B2GP-PLYP-D3(BJ)//ωB97X-D3(BJ) predicts that the gas-phase dissociative electron attachment e⁻ + SiEt(OMe)3 → SiEt(OMe)2⁻ + OCH3 (remark: not checked against measurements) has a thermochemical threshold E_th(0 K) of 4.16 eV.
LAK on r2SCAN geometries gives a Ga atom (bonded to 5 O; 3.56 Å from the defect) at interstitial H (charge +1; as a hydroxyl; nearest metals Zn at 2.5 Å, In at 2.6 Å, In at 2.7 Å, In at 2.9 Å and In at 3.2 Å) in amorphous In-Ga-Zn-O (In:Ga:Zn = 2:1:1) (remark: such values missed their lab check; a learned potential made the glass) a ⁷¹Ga quadrupole coupling constant (C_Q) of 13.0 MHz.
r2SCAN+rVV10 gives initially bare AlN(10-10), after adsorbing 13.0 Cl per nm² (0.93 nm² cell) (remark: a rebuilt layer, which a real surface needn't reach) a mean Bader charge before the modification, lifted surface Al bonded to 3 Cl of the added atoms of 2.43 e, a mean Bader charge after the modification, lifted surface Al bonded to 3 Cl of the added atoms of 2.47 e, an avg. Al–N backbond length, pre-modification (only bonds left intact, raised surface Al with 3 added Cl attached) of 1.760 angstrom and a mean intact Al–N back-bond length after modification for a raised surface Al atom bound to 3 added Cl of 1.797 angstrom.
LAK + Boltzmann transport with a constant mean free path predicts that Cr3Si-type Nb₃Rh (r2SCAN structure) (remark: the same calculation in r2SCAN missed its lab check) has a low-field Hall coefficient R_0 at T = 295 K of 1.03 ×10⁻¹⁰ m³/C.
ωB97M-V/C-PCM//B3LYP-D4 gives aqueous-phase rupture of the Si–O linkage in Si(OH)₂F-OSiH₃, a cluster mimicking SiO₂, by a pair of HF molecules (3 further explicit waters, etchant at 1 mol/L, its parts already together, an alternative to the lowest path found, associative path) (remark: this method missed its lab check) a Gibbs free energy barrier at 25 °C (largest rise from the reactants or any preceding minimum) of 58.6 kJ mol⁻¹.
r2SCAN-D4//ωB97X-D3(BJ) gives the reactant complex of the gas-phase protolysis Ir(MeCp)(cod) + CH3OH → Ir(CH3O)(cod) + MeCpH (singlet; MeCpH: 1-methylcyclopentadiene, cod: 1,5-cyclooctadiene) (remark: not checked against measurements) a ΔH(298 K) relative to separated reactants of -28.6 kJ mol⁻¹.
RPBE//r2SCAN+rVV10 gives the reaction H* + H* → H2(g) (recombinative desorption) at two neighbouring top atoms (Si-H and Si-H) on H-covered 4H-SiC(0001) (0.98 nm² cell) (remark: not checked against measurements; a structure isn't fully relaxed; its electronic state is in doubt) a reaction energy with products still adsorbed of 2.88 eV and a desorption energy of the gaseous product of -0.03 eV.
RPBE predicts that rhombohedral Al₂O₃ (aluminum(III) oxide) (R3̄c, #167) (corundum-type structure, in hydrostatic tension) (remark: past the first instability in r2SCAN) has a mean stress σ_m in hydrostatic tension at 10% mean normal strain of 34.7 GPa, a mean stress σ_m in hydrostatic tension at 10.9% mean normal strain of 35.1 GPa, a mean stress σ_m in hydrostatic tension at 12% mean normal strain of 34.6 GPa and a mean stress σ_m in hydrostatic tension at 12.2% mean normal strain of 34.3 GPa.